At the ωB97M-V/SMD//B3LYP-D4 level, the aqueous cleavage of the Ge-O bond of Ge(OH)3-OGe(OH)3 (a cluster model of GeO2) by H3PO4 (3 further explicit waters, etchant at 1 mol/L, associative path) (remark: this method missed its lab check) shows an electronic energy of the reactant complex relative to the separated reactants of -77.4 kJ/mol, an electronic energy of the first transition state relative to the separated reactants (Ge-O forms) of -52.7 kJ/mol, an electronic energy of the intermediate relative to the separated reactants (adduct) of -58.9 kJ/mol, an electronic energy of the second transition state relative to the separated reactants (Ge-O breaks and H transfer) of -39.2 kJ/mol and an electronic energy of the product complex relative to the separated reactants of -66.3 kJ/mol. At the ωB97M-V/SMD//B3LYP-D4 level, the Ge-Si oxidation reaction of GeH(SiH<sub>3</sub>)F-SiH<sub>3</sub> (a molecular model of SiGe) with aqueous peroxyacetic acid (3 more waters included explicitly, 1 mol dm⁻³ etchant, oxidation proceeds stepwise) (remark: this method missed its lab check) shows an electronic energy of the reactant complex relative to the separated reactants of -35.3 kJ/mol, an electronic energy of the first transition state relative to the separated reactants (Si-O forms and 3 H transfers) of 20.0 kJ/mol, an electronic energy of the intermediate relative to the separated reactants (with the bond whole) of 12.7 kJ/mol, an electronic energy of the second transition state relative to the separated reactants (Ge-O forms, Ge-Si breaks, O-O breaks and H transfer) of 30.7 kJ/mol and an electronic energy of the product complex relative to the separated reactants of -496.6 kJ/mol. According to ωB97M-V/SMD//B3LYP-D4, the aqueous cleavage of the Si-Si bond of Si(OH)3-SiH3 (a cluster model of silicon) by HF with acetic acid (3 further explicit waters, etchant at 1 mol/L, its parts already together, associative path) (remark: this method missed its lab check) has an electronic energy of the reactant complex relative to the separated reactants of -40.4 kJ/mol, an electronic energy of the first transition state relative to the separated reactants (Si-F forms) of -17.9 kJ/mol, an electronic energy of the intermediate relative to the separated reactants (adduct) of -36.0 kJ/mol, an electronic energy of the second transition state relative to the separated reactants (Si-Si breaks and H transfer) of 10.3 kJ/mol and an electronic energy of the product complex relative to the separated reactants of -170.5 kJ/mol. According to ωB97M-V/SMD//B3LYP-D4, the aqueous cleavage of the Si-O bond of SiF2-O in the ring SiF2O(SiH2O)4 (a cluster model of SiO2) by F⁻ (associative pathway, 3 additional explicit waters, etchant concentration 1 mol/L) (remark: this method missed its lab check) has an electronic energy of the reactant complex relative to the separated reactants of -45.8 kJ/mol, an electronic energy of the first transition state relative to the separated reactants (Si-F forms) of -49.2 kJ/mol, an electronic energy of the first intermediate relative to the separated reactants (adduct) of -96.8 kJ/mol, an electronic energy of the second transition state relative to the separated reactants (Si-O forms) of -77.1 kJ/mol, an electronic energy of the second intermediate relative to the separated reactants (adduct) of -96.5 kJ/mol and an electronic energy of the third transition state relative to the separated reactants (3 H transfers) of -50.7 kJ/mol. At the ωB97M-V/SMD//B3LYP-D4 level, the aqueous cleavage of the Ge-O bond of Ge(OH)3-OGeH3 (a cluster model of GeO2) by HF (3 further explicit waters, etchant at 1 mol/L, associative path) (remark: this method missed its lab check) shows an electronic energy of the reactant complex relative to the separated reactants of -38.9 kJ/mol, an electronic energy of the first transition state relative to the separated reactants (Ge-F forms and 2 H transfers) of -25.6 kJ/mol, an electronic energy of the first intermediate relative to the separated reactants (adduct) of -49.3 kJ/mol, an electronic energy of the second transition state relative to the separated reactants (H transfer) of -50.5 kJ/mol, an electronic energy of the second intermediate relative to the separated reactants (adduct) of -62.5 kJ/mol and an electronic energy of the third transition state relative to the separated reactants (Ge-O breaks) of -43.3 kJ/mol. At the ωB97M-V/SMD//B3LYP-D4 level, the aqueous cleavage of the Si-Si bond of SiH3-SiH3 (a cluster model of silicon) by two HF (3 more waters included explicitly, 1 mol dm⁻³ etchant with its components already associated, proceeds directly with no adduct) (remark: this method missed its lab check) shows an electronic energy of the reactant complex relative to the separated reactants of -16.2 kJ/mol, an electronic energy of the transition state relative to the separated reactants (Si-F forms, Si-Si breaks and 5 H transfers) of 72.6 kJ/mol and an electronic energy of the product complex relative to the separated reactants of -107.6 kJ/mol. At the ωB97M-V/SMD//B3LYP-D4 level, the oxidation of the Ga–P bond in the GaP cluster model Ga(OH)<sub>2</sub>(H<sub>2</sub>O)-PH<sub>2</sub> by Br<sub>2</sub> in aqueous solution (3 more waters included explicitly, 1 mol dm⁻³ etchant, oxidation proceeds stepwise) (remark: this method missed its lab check; includes the metal's uptake of water; the metal may hold too few waters) shows an electronic energy of the reactant complex relative to the separated reactants of -59.7 kJ/mol, an electronic energy of the first intermediate relative to the separated reactants (with the bond whole and no new group other than water on the metal after the oxidant has split) of -218.9 kJ/mol, an electronic energy of the second intermediate relative to the separated reactants (with the bond whole and no new group other than water on the metal after the oxidant has split) of -232.8 kJ/mol, an electronic energy of the third intermediate relative to the separated reactants (with the bond whole and a new group other than water on the metal after the oxidant has split) of -246.7 kJ/mol, an electronic energy of the fourth transition state relative to the separated reactants (Ga-P breaks) of -233.5 kJ/mol and an electronic energy of the product complex relative to the separated reactants of -350.9 kJ/mol. At the ωB97M-V/SMD//B3LYP-D4 level, the aqueous cleavage of the P-O bond of [PH(O)2-OPH(O)2]²⁻ by water (model with 3 extra explicit waters, reacting associatively in pure water) (remark: this method missed its lab check; continuum solvation is poor at so high a charge) shows an electronic energy of the reactant complex relative to the separated reactants of -55.5 kJ/mol, an electronic energy of the first transition state relative to the separated reactants (P-O forms and 2 H transfers) of 82.6 kJ/mol, an electronic energy of the intermediate relative to the separated reactants (adduct) of 42.7 kJ/mol, an electronic energy of the second transition state relative to the separated reactants (P-O breaks) of 49.7 kJ/mol and an electronic energy of the product complex relative to the separated reactants of -82.2 kJ/mol. At the ωB97M-V/SMD//B3LYP-D4 level, the reaction in which OH⁻, accompanied by N(CH<sub>3</sub>)<sub>4</sub>⁺, splits the Si–N bond of the silicon nitride model fragment Si(NH<sub>2</sub>)<sub>3</sub>-NHSiH<sub>3</sub> in an aqueous medium (3 more waters included explicitly, 1 mol dm⁻³ etchant with its components already associated, proceeds associatively) (remark: this method missed its lab check) shows an electronic energy of the reactant complex relative to the separated reactants of -43.7 kJ/mol, an electronic energy of the first transition state relative to the separated reactants (Si-O forms) of 4.6 kJ/mol, an electronic energy of the first intermediate relative to the separated reactants (adduct) of -48.6 kJ/mol, an electronic energy of the second transition state relative to the separated reactants (H transfer) of -34.8 kJ/mol, an electronic energy of the second intermediate relative to the separated reactants (adduct) of -67.9 kJ/mol and an electronic energy of the third transition state relative to the separated reactants (H transfer) of -8.6 kJ/mol. At the ωB97M-V/SMD//B3LYP-D4 level, the aqueous cleavage of the In-P bond of In(OH)2(H2O)-PH2 (a cluster model of InP) by HF2⁻ (3 further explicit waters, etchant at 1 mol/L, a path on which the metal first binds the new group) (remark: this method missed its lab check; includes the metal's uptake of water; the metal may hold too few waters) shows an electronic energy of the reactant complex relative to the separated reactants of -104.1 kJ/mol, an electronic energy of the first transition state relative to the separated reactants (In-F forms) of -74.0 kJ/mol, an electronic energy of the first intermediate relative to the separated reactants (with the bond whole and a new group other than water on the metal) of -114.3 kJ/mol, an electronic energy of the second transition state relative to the separated reactants (H transfer) of -21.1 kJ/mol, an electronic energy of the second intermediate relative to the separated reactants (with the bond whole and a new group other than water on the metal) of -65.6 kJ/mol and an electronic energy of the third transition state relative to the separated reactants (In-P breaks) of -58.7 kJ/mol. According to ωB97M-V/SMD//B3LYP-D4, the Si–H bond-breaking reaction of SiGe with HF in aqueous media (cluster model: Si(GeH<sub>3</sub>)(SiH<sub>3</sub>)<sub>2</sub>–H) (associative pathway, 3 additional explicit waters, etchant concentration 1 mol/L) (remark: this method missed its lab check) has an electronic energy of the reactant complex relative to the separated reactants of -21.4 kJ/mol, an electronic energy of the first transition state relative to the separated reactants (Si-F forms and 2 H transfers) of 31.3 kJ/mol, an electronic energy of the intermediate relative to the separated reactants (adduct) of 28.3 kJ/mol, an electronic energy of the second transition state relative to the separated reactants (Si-H breaks and H transfer) of 47.0 kJ/mol and an electronic energy of the product complex relative to the separated reactants of -53.4 kJ/mol. According to ωB97M-V/SMD//B3LYP-D4, the Si-C bond-breaking step in wet etching of low-k SiCOH (modeled by the Si(OSiH<sub>3</sub>)<sub>2</sub>(OH)-CH<sub>3</sub> cluster) by aqueous OH⁻ (associative pathway, 3 additional explicit waters, etchant concentration 1 mol/L) (remark: this method missed its lab check) has an electronic energy of the reactant complex relative to the separated reactants of -83.2 kJ/mol, an electronic energy of the first transition state relative to the separated reactants (Si-O forms and H transfer) of -28.2 kJ/mol, an electronic energy of the intermediate relative to the separated reactants (adduct) of -64.6 kJ/mol, an electronic energy of the second transition state relative to the separated reactants (Si-C breaks and H transfer) of 58.6 kJ/mol and an electronic energy of the product complex relative to the separated reactants of -166.1 kJ/mol. According to ωB97M-V/SMD//B3LYP-D4, the reaction Si(OH)F<sub>2</sub>-SiH<sub>3</sub> + HF<sub>2</sub>⁻ (Si-Si cleavage, aqueous, Si cluster model) (associative pathway, 3 additional explicit waters, etchant concentration 1 mol/L) (remark: this method missed its lab check) has an electronic energy of the reactant complex relative to the separated reactants of -37.2 kJ/mol, an electronic energy of the first transition state relative to the separated reactants (Si-F forms and H transfer) of -38.4 kJ/mol, an electronic energy of the first intermediate relative to the separated reactants (adduct) of -72.8 kJ/mol, an electronic energy of the second transition state relative to the separated reactants (Si-F forms and 3 H transfers) of -25.1 kJ/mol, an electronic energy of the second intermediate relative to the separated reactants (adduct) of -88.2 kJ/mol and an electronic energy of the third transition state relative to the separated reactants (Si-Si breaks) of -20.1 kJ/mol. According to ωB97M-V/SMD//B3LYP-D4, the aqueous cleavage of the Si-O bond of Si(CH2Cl)(OH)2-OSiH3 (a cluster model of a low-k film or a silane's monolayer) by F⁻ (3 further explicit waters, etchant at 1 mol/L, associative path) (remark: this method missed its lab check) has an electronic energy of the reactant complex relative to the separated reactants of -62.6 kJ/mol, an electronic energy of the first transition state relative to the separated reactants (Si-F forms) of -42.2 kJ/mol, an electronic energy of the intermediate relative to the separated reactants (adduct) of -51.9 kJ/mol, an electronic energy of the second transition state relative to the separated reactants (Si-O breaks) of -18.9 kJ/mol and an electronic energy of the product complex relative to the separated reactants of -39.5 kJ/mol. According to ωB97M-V/SMD//B3LYP-D4, the reaction in water in which peracetic acid oxidizes the Si–Si bond of Si(SiH<sub>3</sub>)F<sub>2</sub>–SiH<sub>3</sub> (a molecular model of silicon) (3 more waters included explicitly, 1 mol dm⁻³ etchant, oxidation proceeds stepwise) (remark: this method missed its lab check) has an electronic energy of the reactant complex relative to the separated reactants of -34.8 kJ/mol, an electronic energy of the first transition state relative to the separated reactants (Si-O forms and H transfer) of -18.1 kJ/mol, an electronic energy of the intermediate relative to the separated reactants (adduct) of -29.2 kJ/mol, an electronic energy of the second transition state relative to the separated reactants (Si-O forms, Si-Si breaks and O-O breaks) of 4.1 kJ/mol and an electronic energy of the product complex relative to the separated reactants of -595.8 kJ/mol. According to ωB97M-V/SMD//B3LYP-D4, HF<sub>2</sub>⁻-mediated Si–N bond breaking in the SiF<sub>3</sub>-NHSiH<sub>3</sub> cluster model of silicon nitride in water (associative pathway, 3 additional explicit waters, etchant concentration 1 mol/L) (remark: this method missed its lab check) has an electronic energy of the reactant complex relative to the separated reactants of -32.2 kJ/mol, an electronic energy of the first intermediate relative to the separated reactants (adduct) of -85.4 kJ/mol, an electronic energy of the second transition state relative to the separated reactants (H transfer) of -75.5 kJ/mol, an electronic energy of the second intermediate relative to the separated reactants (adduct) of -74.0 kJ/mol, an electronic energy of the third transition state relative to the separated reactants (Si-O forms) of -74.8 kJ/mol and an electronic energy of the third intermediate relative to the separated reactants (adduct) of -129.8 kJ/mol. According to ωB97M-V/SMD//B3LYP-D4, aqueous-phase Si–N bond cleavage by H2O, aided by F⁻, in the SiN_x model cluster Si(NH<sub>2</sub>)<sub>3</sub>-NH<sub>2</sub> (associative pathway, 3 additional explicit waters, etchant concentration 1 mol/L) (remark: this method missed its lab check) has an electronic energy of the reactant complex relative to the separated reactants of -44.9 kJ/mol, an electronic energy of the first transition state relative to the separated reactants (Si-O forms) of 24.9 kJ/mol, an electronic energy of the intermediate relative to the separated reactants (adduct) of -66.4 kJ/mol, an electronic energy of the second transition state relative to the separated reactants (Si-N breaks) of -49.5 kJ/mol and an electronic energy of the product complex relative to the separated reactants of -84.0 kJ/mol. At the ωB97M-V/SMD//B3LYP-D4 level, Si–H oxidation in Si(SiH<sub>3</sub>)(OH)<sub>2</sub>–H (Si model cluster) by HO<sub>2</sub>⁻(aq) (3 more waters included explicitly, 1 mol dm⁻³ etchant, oxidation proceeds stepwise) (remark: this method missed its lab check) shows an electronic energy of the reactant complex relative to the separated reactants of -75.7 kJ/mol, an electronic energy of the first transition state relative to the separated reactants (Si-O forms) of -56.2 kJ/mol, an electronic energy of the intermediate relative to the separated reactants (adduct) of -73.3 kJ/mol, an electronic energy of the second transition state relative to the separated reactants (H-O forms, Si-H breaks, O-O breaks and H transfer) of -12.0 kJ/mol and an electronic energy of the product complex relative to the separated reactants of -525.9 kJ/mol. At the ωB97M-V/SMD//B3LYP-D4 level, the oxidation of the Ga–P bond in the GaP cluster model GaCl<sub>2</sub>(H<sub>2</sub>O)-PH<sub>2</sub> by Br<sub>2</sub> in aqueous solution (3 more waters included explicitly, 1 mol dm⁻³ etchant, oxidation proceeds stepwise) (remark: this method missed its lab check; includes the metal's uptake of water; the metal may hold too few waters) shows an electronic energy of the reactant complex relative to the separated reactants of -54.9 kJ/mol, an electronic energy of the first transition state relative to the separated reactants (P-Br forms and Br-Br breaks) of -22.9 kJ/mol, an electronic energy of the intermediate relative to the separated reactants (with the bond whole and no new group other than water on the metal after the oxidant has split) of -221.0 kJ/mol, an electronic energy of the second transition state relative to the separated reactants (Ga-P breaks) of -221.4 kJ/mol and an electronic energy of the product complex relative to the separated reactants of -303.2 kJ/mol. According to ωB97M-V/SMD//B3LYP-D4, the aqueous cleavage of the Sc-N bond of Sc(OH)2(H2O)-NHSc(OH)2(H2O) (a cluster model of ScN) by OH⁻ (3 further explicit waters, etchant at 1 mol/L, hydrolysis) (remark: this method missed its lab check; includes the metal's uptake of water; the metal may hold too few waters; forms with a further bridge, which can be much lower, were left out) has an electronic energy of the reactant complex relative to the separated reactants of -180.1 kJ/mol, an electronic energy of the transition state relative to the separated reactants (Sc-N breaks and H transfer) of -132.0 kJ/mol and an electronic energy of the product complex relative to the separated reactants of -215.3 kJ/mol. According to ωB97M-V/SMD//B3LYP-D4, the aqueous cleavage of the Si-O bond of Si(OSi(OH)3)2(OH)-OSi(OH)3 (a cluster model of SiO2) by water (model with 3 extra explicit waters, reacting associatively in pure water) (remark: this method missed its lab check) has an electronic energy of the reactant complex relative to the separated reactants of -62.9 kJ/mol, an electronic energy of the first transition state relative to the separated reactants (Si-O forms and H transfer) of 9.0 kJ/mol, an electronic energy of the intermediate relative to the separated reactants (adduct) of 3.0 kJ/mol, an electronic energy of the second transition state relative to the separated reactants (Si-O breaks and H transfer) of 13.9 kJ/mol and an electronic energy of the product complex relative to the separated reactants of -49.0 kJ/mol. According to ωB97M-V/SMD//B3LYP-D4, aqueous Si–N cleavage of the Si(OH)<sub>3</sub>-N(SiH<sub>3</sub>)<sub>2</sub> cluster model of SiN_x with water as the reactant and NH<sub>3</sub> as the promoter (associative pathway, 3 additional explicit waters, etchant concentration 1 mol/L) (remark: this method missed its lab check) has an electronic energy of the reactant complex relative to the separated reactants of -52.1 kJ/mol, an electronic energy of the first transition state relative to the separated reactants (Si-O forms and H transfer) of -9.2 kJ/mol, an electronic energy of the intermediate relative to the separated reactants (adduct) of -35.9 kJ/mol, an electronic energy of the second transition state relative to the separated reactants (Si-N breaks and H transfer) of 6.6 kJ/mol and an electronic energy of the product complex relative to the separated reactants of -69.8 kJ/mol. According to ωB97M-V/SMD//B3LYP-D4, the aqueous cleavage of the Si-N bond of Si(OPO(OH)2)(OH)2-NHSiH3 (a cluster model of nitride in phosphoric acid) by H3PO4 (associative pathway, 3 additional explicit waters, etchant concentration 1 mol/L) (remark: this method missed its lab check) has an electronic energy of the reactant complex relative to the separated reactants of -73.1 kJ/mol, an electronic energy of the first transition state relative to the separated reactants (Si-O forms and 2 H transfers) of -69.3 kJ/mol, an electronic energy of the intermediate relative to the separated reactants (adduct) of -113.3 kJ/mol, an electronic energy of the second transition state relative to the separated reactants (Si-N breaks) of -77.3 kJ/mol and an electronic energy of the product complex relative to the separated reactants of -145.0 kJ/mol. According to ωB97M-V/SMD//B3LYP-D4, the oxidation of the Si–Ge bond in the SiGe cluster model SiH(OH)<sub>2</sub>-GeH<sub>3</sub> by H<sub>2</sub>O<sub>2</sub> in aqueous solution (3 more waters included explicitly, 1 mol dm⁻³ etchant, oxidation proceeds stepwise) (remark: this method missed its lab check) has an electronic energy of the reactant complex relative to the separated reactants of -40.9 kJ/mol, an electronic energy of the first transition state relative to the separated reactants (Si-O forms and H transfer) of 15.4 kJ/mol, an electronic energy of the first intermediate relative to the separated reactants (adduct) of 13.9 kJ/mol, an electronic energy of the second transition state relative to the separated reactants (2 H transfers) of 18.9 kJ/mol, an electronic energy of the second intermediate relative to the separated reactants (adduct) of -11.4 kJ/mol and an electronic energy of the third transition state relative to the separated reactants (Ge-O forms, Si-Ge breaks, O-O breaks and H transfer) of 35.3 kJ/mol. At the ωB97M-V/SMD//B3LYP-D4 level, Si-O cleavage by H<sub>3</sub>PO<sub>4</sub>(aq) in Si(SiH<sub>3</sub>)<sub>3</sub>-OH (cluster model of Si) (adduct-free direct pathway, 1 M etchant, 3 added explicit waters) (remark: this method missed its lab check) shows an electronic energy of the reactant complex relative to the separated reactants of -45.8 kJ/mol, an electronic energy of the transition state relative to the separated reactants (Si-O forms, Si-O breaks and H transfer) of 0.9 kJ/mol and an electronic energy of the product complex relative to the separated reactants of -56.5 kJ/mol. According to ωB97M-V/SMD//B3LYP-D4, the aqueous cleavage of the Si-O bond of Si(OH)2-O in the ring Si(OH)2O(SiH2O)4 (a cluster model of SiO2) by HF2⁻ (3 further explicit waters, etchant at 1 mol/L, associative path) (remark: this method missed its lab check) has an electronic energy of the reactant complex relative to the separated reactants of -60.7 kJ/mol, an electronic energy of the first transition state relative to the separated reactants (Si-F forms) of -45.1 kJ/mol, an electronic energy of the first intermediate relative to the separated reactants (adduct) of -56.0 kJ/mol, an electronic energy of the second transition state relative to the separated reactants (2 H transfers) of -29.9 kJ/mol, an electronic energy of the second intermediate relative to the separated reactants (adduct) of -44.2 kJ/mol and an electronic energy of the third transition state relative to the separated reactants (Si-O breaks) of -40.0 kJ/mol. According to ωB97M-V/SMD//B3LYP-D4, Si–Si bond rupture in aqueous medium with HF as the etching species (silicon represented by the cluster Si(OH)<sub>3</sub>–SiH<sub>3</sub>) (associative pathway, 2 additional explicit waters, etchant concentration 1 mol/L) (remark: this method missed its lab check) has an electronic energy of the reactant complex relative to the separated reactants of -33.5 kJ/mol, an electronic energy of the first transition state relative to the separated reactants (Si-F forms and 2 H transfers) of -5.4 kJ/mol, an electronic energy of the intermediate relative to the separated reactants (adduct) of -16.0 kJ/mol, an electronic energy of the second transition state relative to the separated reactants (Si-Si breaks and 2 H transfers) of 28.5 kJ/mol and an electronic energy of the product complex relative to the separated reactants of -168.9 kJ/mol. At the ωB97M-V/SMD//B3LYP-D4 level, the aqueous cleavage of the Ga-O bond of GaF2(H2O)-OGa(OH)2(H2O) (a cluster model of Ga2O3) by OH⁻ (3 further explicit waters, etchant at 1 mol/L, hydrolysis) (remark: this method missed its lab check; includes the metal's uptake of water; the metal may hold too few waters; forms with a further bridge, which can be much lower, were left out) shows an electronic energy of the reactant complex relative to the separated reactants of -163.2 kJ/mol, an electronic energy of the transition state relative to the separated reactants (Ga-O breaks) of -133.6 kJ/mol and an electronic energy of the product complex relative to the separated reactants of -144.5 kJ/mol. According to ωB97M-V/SMD//B3LYP-D4, the aqueous cleavage of the Si-N bond of SiF3-N(SiH3)2 (a cluster model of silicon nitride) by HO2⁻ (keeping its O-O bond) (associative pathway, 3 additional explicit waters, etchant concentration 1 mol/L) (remark: this method missed its lab check) has an electronic energy of the reactant complex relative to the separated reactants of -29.8 kJ/mol, an electronic energy of the first intermediate relative to the separated reactants (adduct) of -135.6 kJ/mol, an electronic energy of the second transition state relative to the separated reactants (Si-O forms) of -104.2 kJ/mol, an electronic energy of the second intermediate relative to the separated reactants (adduct) of -115.5 kJ/mol, an electronic energy of the third transition state relative to the separated reactants (4 H transfers) of -70.8 kJ/mol and an electronic energy of the third intermediate relative to the separated reactants (adduct) of -129.5 kJ/mol. According to ωB97M-V/SMD//B3LYP-D4, the aqueous cleavage of the Ge-H bond of GeH(GeH3)2-H (a cluster model of germanium) by HF with HCl (3 further explicit waters, etchant at 1 mol/L, its parts already together, direct path with no adduct) (remark: this method missed its lab check) has an electronic energy of the reactant complex relative to the separated reactants of -26.8 kJ/mol, an electronic energy of the transition state relative to the separated reactants (Ge-F forms, Ge-H breaks and 3 H transfers) of 76.9 kJ/mol and an electronic energy of the product complex relative to the separated reactants of -29.9 kJ/mol. According to ωB97M-V/SMD//B3LYP-D4, Ga-As bond breaking by H<sub>2</sub>SO<sub>4</sub>(aq) in GaAs modeled as a Ga(OH)<sub>2</sub>(H<sub>2</sub>O)-AsH<sub>2</sub> cluster (3 extra explicit H2O, [preassociated etchant] = 1 M, via initial coordination of the entering group to the metal) (remark: this method missed its lab check; includes the metal's uptake of water; the metal may hold too few waters) has an electronic energy of the reactant complex relative to the separated reactants of -115.4 kJ/mol, an electronic energy of the first transition state relative to the separated reactants (H transfer) of -44.1 kJ/mol, an electronic energy of the first intermediate relative to the separated reactants (with the bond whole and no new group other than water on the metal) of -78.8 kJ/mol, an electronic energy of the second transition state relative to the separated reactants (Ga-O forms) of -71.6 kJ/mol, an electronic energy of the second intermediate relative to the separated reactants (with the bond whole and a new group other than water on the metal) of -104.9 kJ/mol and an electronic energy of the third transition state relative to the separated reactants (Ga-As breaks) of -95.9 kJ/mol. At the ωB97M-V/SMD//B3LYP-D4 level, the aqueous cleavage of the Si-H bond of Si(SiH3)3-H (a cluster model of silicon) by water (helped by F⁻) (3 further explicit waters, etchant at 1 mol/L, associative path) (remark: this method missed its lab check) shows an electronic energy of the reactant complex relative to the separated reactants of -34.8 kJ/mol, an electronic energy of the first transition state relative to the separated reactants (Si-O forms and 2 H transfers) of 74.3 kJ/mol, an electronic energy of the intermediate relative to the separated reactants (adduct) of 56.0 kJ/mol, an electronic energy of the second transition state relative to the separated reactants (Si-H breaks and H transfer) of 79.3 kJ/mol and an electronic energy of the product complex relative to the separated reactants of -47.9 kJ/mol.